According to DD-PBE0 on HSE06 geometries, substitutional As on the Al site in aluminum nitride (charge -3, spin 1/2, about C1 symmetry, nucleus: Al with 4 N at 1.81 to 1.90 Å, 3.22 Å from the atom with the most spin) (remark: this charge is never the stable one; the isotropic part lacks core polarization) has a ²⁷Al isotropic hyperfine coupling constant of 30.8 MHz and a ²⁷Al anisotropic hyperfine constant b (A∥ = a + 2b) of 1.84 MHz. According to r2SCAN on HSE06 geometries, an Al-site vacancy paired with substitutional C on the Al site in alpha-alumina (charge -1, spin 1/2, about C1 symmetry, nucleus: Al with 6 O at 1.80 to 2.05 Å, 1.94 Å from the atom with the most spin) (remark: the isotropic part lacks core polarization) has a ²⁷Al isotropic hyperfine coupling constant of -16.7 MHz and a ²⁷Al anisotropic hyperfine constant b (A∥ = a + 2b) of 0.72 MHz.